{"formula": "monoclinic ZrO2", "sg": "P21/c", "case": "Ga on Zr's site next to Ge on Zr's site, charge -1", "xc": "r2SCAN", "Bader charge of Zr (one atom 4.2 Å from the defect's centre) [e]": 2.66, "Bader charge of O (one atom 4.4 Å from the defect's centre) [e]": -1.32, "Bader charge of Zr (one atom 5.5 Å from the defect's centre) [e]": 2.66, "Bader charge of O (one atom 7.0 Å from the defect's centre) [e]": -1.31}